According to HSE06+D3, C6F6 (P2_1/c, No. 14) has an average distance from the F site to its first coordination shell of 1.331 angstrom.